Crystal, Symmetry, Theory, Result
HgZn3S2Te2, R3m, PET-OMAD-S+D3(BJ) (machine-learned potential), G_Hill 20.01 GPa; polycrystalline Young's modulus (Hill) 53.98 GPa; C11 85.06 GPa; C12 41.83 GPa; C13 42.11 GPa; C33 118.6 GPa
Mg4GeSn, R-3m, DFT-LDA, G_Hill 33.86 GPa; polycrystalline Young's modulus (Hill) 83.18 GPa; C11 92.52 GPa; C12 32.75 GPa; C13 26.56 GPa; C33 102.7 GPa
LaScS2, R-3m, SevenNet-l3i5 (machine-learned potential), G_Hill 36.56 GPa; polycrystalline Young's modulus (Hill) 97.44 GPa; C11 135.5 GPa; C12 63.48 GPa; C13 86.75 GPa; C33 132.1 GPa
MgHg2ZnTe4, I-42m, DFT (PBEsol), G_Hill 15.08 GPa; polycrystalline Young's modulus (Hill) 40.42 GPa; C11 55.40 GPa; C12 36.61 GPa; C13 35.69 GPa; C33 52.02 GPa
TaTi2W3, P4/mmm, MACE-MPA-0 (machine-learned potential), G_Hill 47.01 GPa; polycrystalline Young's modulus (Hill) 129.5 GPa; C11 257.3 GPa; C12 137.0 GPa; C13 139.9 GPa; C33 235.8 GPa
Ta2Mo3Ni, R-3m, MACE-MPA-0 (machine-learned potential), G_Hill 71.09 GPa; polycrystalline Young's modulus (Hill) 194.4 GPa; C11 386.2 GPa; C12 236.2 GPa; C13 163.5 GPa; C33 322.9 GPa
MgZnSn2As4, Pc, DFT (PBEsol), G_Hill 25.29 GPa; polycrystalline Young's modulus (Hill) 65.84 GPa; Poisson's ratio (Hill) 0.302; longitudinal wave speed cL in a polycrystal 4.239 km s⁻¹; vt (polycrystal) 2.259 km s⁻¹
Hg4MgZnSe4Te2, C222, GAM, G_Hill 13.78 GPa; polycrystalline Young's modulus (Hill) 36.36 GPa; maximum zone-centre phonon frequency ω_max of the modelled cell 229.0 cm-1; Poisson's ratio (Hill) 0.320; longitudinal wave speed cL in a polycrystal 2.888 km s⁻¹; vt (polycrystal) 1.487 km s⁻¹
Mg2ScCu, I4/mmm, PET-OMat-S (machine-learned potential), G_Hill 26.48 GPa; polycrystalline Young's modulus (Hill) 68.19 GPa; C11 84.85 GPa; C12 36.90 GPa; C13 43.69 GPa; C33 65.10 GPa
TiCuGeSi, P4/nmm, SevenNet-l3i5 (machine-learned potential), G_Hill 56.76 GPa; polycrystalline Young's modulus (Hill) 148.6 GPa; C11 183.8 GPa; C12 98.32 GPa; C13 103.3 GPa; C33 190.2 GPa
Ti2PtAl3, Cmmm, PET-OMat-S (machine-learned potential), G_Hill 69.06 GPa; polycrystalline Young's modulus (Hill) 175.6 GPa; Poisson's ratio (Hill) 0.272; longitudinal wave speed cL in a polycrystal 5.771 km s⁻¹; vt (polycrystal) 3.232 km s⁻¹; Debye temperature from elastic constants 429.0 K
Au2AgCuIn2, C2, MACE-MPA-0 (machine-learned potential), G_Hill 15.32 GPa; polycrystalline Young's modulus (Hill) 43.20 GPa; Poisson's ratio (Hill) 0.410; longitudinal wave speed cL in a polycrystal 2.961 km s⁻¹; vt (polycrystal) 1.157 km s⁻¹; Debye temperature from elastic constants 145.8 K
CaRhNiSi2, I-4m2, SevenNet-l3i5 (machine-learned potential), G_Hill 45.79 GPa; polycrystalline Young's modulus (Hill) 121.0 GPa; C11 178.5 GPa; C12 74.71 GPa; C13 87.51 GPa; C33 157.5 GPa
K3Ta2BiO9, P-3m1, WC, G_Hill 110.2 GPa; polycrystalline Young's modulus (Hill) 270.0 GPa; C11 302.7 GPa; C12 80.98 GPa; C13 106.9 GPa
CdSnAsBi, I212121, DFT (PBEsol), G_Hill 15.59 GPa; polycrystalline Young's modulus (Hill) 41.67 GPa; maximum zone-centre phonon frequency ω_max of the modelled cell 198.2 cm-1; Poisson's ratio (Hill) 0.336; longitudinal wave speed cL in a polycrystal 3.086 km s⁻¹; vt (polycrystal) 1.533 km s⁻¹
Cd3ZnSeTe3, R3m, SevenNet-0 (machine-learned potential), G_Hill 9.87 GPa; polycrystalline Young's modulus (Hill) 27.08 GPa; C11 46.51 GPa; C12 26.70 GPa; C13 27.99 GPa; C33 62.52 GPa
K2InI5, C2, DFT (PBEsol), G_Hill 2.38 GPa; polycrystalline Young's modulus (Hill) 6.42 GPa; Poisson's ratio (Hill) 0.348; longitudinal wave speed cL in a polycrystal 1.688 km s⁻¹; vt (polycrystal) 0.814 km s⁻¹
TaNbCo3Cu, R3m, SevenNet-l3i5 (machine-learned potential), G_Hill 61.62 GPa; polycrystalline Young's modulus (Hill) 168.8 GPa; C11 320.8 GPa; C12 161.7 GPa; C13 165.3 GPa; C33 312.6 GPa
Sr3PBr3, Pm-3m, PET-OMAD-S+D3(BJ) (machine-learned potential), G_Hill 22.43 GPa; polycrystalline Young's modulus (Hill) 56.36 GPa; C11 98.65 GPa; C12 8.53 GPa; C44 13.49 GPa; Poisson's ratio (Hill) 0.257
Sc2ZnAl3, R-3m, PET-OMat-S (machine-learned potential), G_Hill 65.57 GPa; polycrystalline Young's modulus (Hill) 156.0 GPa; C11 171.5 GPa; C12 36.32 GPa; C13 41.61 GPa; C33 171.9 GPa
Ta4Pt, Fmmm, PET-OMAD-S (machine-learned potential), G_Hill 58.97 GPa; polycrystalline Young's modulus (Hill) 161.4 GPa; Poisson's ratio (Hill) 0.368; longitudinal wave speed cL in a polycrystal 3.977 km s⁻¹; vt (polycrystal) 1.815 km s⁻¹; Debye temperature from elastic constants 236.7 K
Mo2Ni, I4/mcm, EAM (force field), G_Hill 128.1 GPa; polycrystalline Young's modulus (Hill) 327.9 GPa; C11 418.5 GPa; C12 186.6 GPa; C13 163.8 GPa; C33 375.3 GPa
Al4PAs2Sb, P-42m, PET-OMat-S (machine-learned potential), G_Hill 36.21 GPa; polycrystalline Young's modulus (Hill) 91.40 GPa; C11 96.69 GPa; C12 47.09 GPa; C13 47.82 GPa; C33 97.32 GPa
Ba2Ag5LaSe5S, Cm, DFT (PBEsol), G_Hill 21.01 GPa; polycrystalline Young's modulus (Hill) 55.71 GPa; Poisson's ratio (Hill) 0.326; longitudinal wave speed cL in a polycrystal 3.509 km s⁻¹; vt (polycrystal) 1.785 km s⁻¹
RbNaPtC2, P3m1, PET-MAD-S 1.6 (machine-learned potential), G_Hill 16.85 GPa; polycrystalline Young's modulus (Hill) 44.72 GPa; C11 40.76 GPa; C12 22.73 GPa; C13 11.01 GPa; C33 330.9 GPa
CsZnInBr4Cl2, C2, PET-OMAD-S (machine-learned potential), G_Hill 5.91 GPa; polycrystalline Young's modulus (Hill) 15.79 GPa; maximum zone-centre phonon frequency ω_max of the modelled cell 239.8 cm-1; energy relative to the composition-weighted average of CsZnInCl6 and CsZnInBr6 in their P312 forms 0.042 meV atom⁻¹; Poisson's ratio (Hill) 0.335; longitudinal wave speed cL in a polycrystal 2.502 km s⁻¹
ScFe4Au, F-43m, MACE-MPA-0 (machine-learned potential), G_Hill 72.74 GPa; polycrystalline Young's modulus (Hill) 187.7 GPa; C11 235.9 GPa; C12 105.9 GPa; C44 78.43 GPa; Poisson's ratio (Hill) 0.290
Ag2AlBSe4, I-4, PET-OMAD-S (machine-learned potential), G_Hill 17.07 GPa; polycrystalline Young's modulus (Hill) 47.31 GPa; C11 92.14 GPa; C12 62.03 GPa; C13 58.02 GPa; C33 82.33 GPa
MgHgZn3Se5, R3m, MACE-MPA-0 (machine-learned potential), G_Hill 19.49 GPa; polycrystalline Young's modulus (Hill) 51.73 GPa; C11 76.80 GPa; C12 39.02 GPa; C13 30.99 GPa; C33 94.00 GPa
BaIrNiCu, R3m, PET-OMat-S (machine-learned potential), G_Hill 28.48 GPa; polycrystalline Young's modulus (Hill) 75.81 GPa; C11 188.0 GPa; C12 76.32 GPa; C13 25.54 GPa; C33 97.71 GPa
SrZrO2Te, P4mm, SevenNet-l3i5 (machine-learned potential), G_Hill 23.33 GPa; polycrystalline Young's modulus (Hill) 63.16 GPa; C11 149.8 GPa; C12 52.63 GPa; C13 53.74 GPa; C33 72.30 GPa
ZrHfN2, P-6m2, PET-OMAD-S (machine-learned potential), G_Hill 149.2 GPa; polycrystalline Young's modulus (Hill) 369.6 GPa; C11 445.1 GPa; C12 149.4 GPa; C13 119.1 GPa; C33 457.5 GPa